Calculated properties

compound, space group, system, functional, remark, result, measured
MnIrPtAu, "Pmmm, orthorhombic", -, DFT-HSE06, -, net magnetization 0.00 μB per atom, -
TaNbMo8, "Cmmm, orthorhombic", -, DFT-HSE06, -, theoretical electronic band gap 0.00 eV, -
ZrRuBr6, P31m, -, rVV10, -, G_VRH 9.75 GPa; Hill Young's modulus EH 24.81 GPa; C11 27.98 GPa; C12 8.30 GPa; C13 9.47 GPa, -
K2SCl4IBr, I4, -, DFT-r2SCAN, -, εs 10.2, -
half-Heusler ScPdSb, "F-43m, cubic", +0.5% biaxial strain parallel to (001), DFT (LDA), -, volume 20.2 Å³/atom, -
In2ScAlAs4, "R3m, rhombohedral", -, PET-OMAD-S (machine-learned potential), without LO-TO splitting, highest-frequency Γ mode without LO–TO splitting 350 cm⁻¹, -
Mo2STe3, "P-3m1, trigonal", "under biaxial strain of -3% in the (0001) plane, other dimensions fixed", rVV10, -, wavenumber of the lowest-lying optical phonon at the Brillouin zone centre (negative if imaginary) 16.97 cm⁻¹, -
NbAl5, "R-3c, rhombohedral", -, DFT-PBEsol, -, theoretical electronic band gap 0.00 eV, -
GaCl2I, "C2/m, monoclinic", at 1.5 GPa, r2SCAN+rVV10, -, theoretical minimum vertical band gap 3.451 eV, -
CuInSTe, I212121, -, DFT (LDA), -, ΔEf -0.35 eV per atom, -
BaMg2AgIn, "I4mm, tetragonal", -, DFT-HSE06, -, volume 28.9 Å³/atom, -
GaSc4InN6, "P3m1, trigonal", -, PET-OMAD-S (machine-learned potential), without LO-TO splitting, highest-frequency Γ mode without LO–TO splitting 644 cm⁻¹, -
HfSiC2, "P3m1, trigonal", +1% [0001] uniaxial strain, DFT-PBEsol, -, elastic strain energy 0.581 meV atom⁻¹; uniaxial stress σ (positive in tension) 1.544 GPa, -
TaRuAs, F-43m, -, MS2, doubtful, electron effective mass m* 0.30 m_e, -
BaSrCdB2O6, "Cm, monoclinic", -, DFT-PBEsol, -, ΔEf -2.52 eV per atom, -
CsLiCl2, "P4/nmm, tetragonal", -, DFT-r2SCAN, -, ρ 3.082 g/cm³; mean NN distance 2.678 Å; lattice parameter a 4.900 Å; length of lattice vector c 9.458 Å; Li-site bond length averaged over the 5 nearest neighbours 2.522 Å, -
BaPbWO6, "P312, trigonal", at 6 GPa, DFT-r2SCAN, without LO-TO splitting, highest-frequency Γ mode without LO–TO splitting 790 cm⁻¹, -
Bi4Se4IBr3, "Cm, monoclinic", -, r2SCAN+D3(BJ), -, ΔEf -0.69 eV per atom, -
Pb5SSe3Te, R3m, -, PBE0-1/3, -, theoretical minimum vertical band gap 1.716 eV, -
BaPtIrGe2, "I-4m2, tetragonal", -, r2SCAN+SOC, -, volume 21.9 Å³/atom, -
Zr8AlIn, "P4/m, tetragonal", -, DFT-PBEsol, -, wavenumber of the lowest-lying optical phonon at the Brillouin zone centre (negative if imaginary) 88.46 cm⁻¹, -
CrB-type manganese monoboride, -, -, WC, -, theoretical electronic band gap 0.00 eV, "MnB (Pnma): band gap = 0 eV (a metal, no gap)"
SiGe7, R3, -, DFT-PBEsol, -, average DOS within approximately ±0.4 eV of the Fermi level 0.238 states/eV per atom; max. Γ phonon freq. (computed cell) 340.6 cm⁻¹; alloy formation energy referenced to the Ia-3 phases of silicon and germanium 8.009 meV atom⁻¹, -
Ta2CuCS2, "P3m1, trigonal", -, PET-OMAD-S (machine-learned potential), -, C44 25.05 GPa; Poisson's ratio from the Hill-averaged bulk and shear moduli 0.373; longitudinal sound speed in the polycrystalline material 4.750 km/s; vt (polycrystal) 2.138 km/s; Debye temperature ΘD from the average sound velocity 295.9 K, -
Be3MgCd2Se6, "C2, monoclinic", -, DFT-r2SCAN, -, ΔEf -0.89 eV per atom, -
NiAs-type SnCu, -, -, GAM, -, ΔEf 0.14 eV per atom, -
AcHgO6I, "P312, trigonal", -, r2SCAN+D3(BJ), -, ΔEf -1.42 eV per atom, -
Nb3Rh, "Pm-3n, cubic", -, WC, -, average DOS within approximately ±0.2 eV of the Fermi level 0.792 states/eV per atom, -
SrGa2H2, "P-3m1, trigonal", -, PBEsol+SOC, -, average DOS within approximately ±0.2 eV of the Fermi level 0.048 states/eV per atom, -
Pb2ZnSnTe4, R-3m, on the lattice of Pb2CdSnTe4, DFT-PBEsol, -, theoretical electronic band gap 0.00 eV, -
HfTa2V3C3, P3m1, -, DFT-r2SCAN, -, volume 12.7 Å³/atom, -
Zr2RhP, "Amm2, orthorhombic", -, PET-OMat-S (machine-learned potential), -, volume 17.9 Å³/atom, -